{"compound": "silanol-terminated SiO2 (α-cristobalite, (101) face) with 4.9 single ≡Si–OH sites per nm²", "system": "S atom (in C6H17HfN2S; bonded to H and Hf; accepting an H bond from O) of the adsorbed product of the step O-Hf(NEtMe)3* + H2S → O-Hf(NEtMe)2(SH)* + HNEtMe (earlier: Hf(NEtMe)4 binds at O-H and loses NEtMe as HNEtMe), at a coverage of 0.61/nm²", "method": "r2SCAN+rVV10", "remark": "the product may have lower forms", "internuclear distance of the sulfur-hydrogen bond [angstrom]": 1.35, "internuclear distance of the sulfur-hafnium bond [angstrom]": 2.51, "length of the hydrogen bond accepted from oxygen, measured between H and the acceptor [angstrom]": 2.15, "perpendicular height above the outermost heavy atom of the adsorbate-free substrate [angstrom]": 1.9}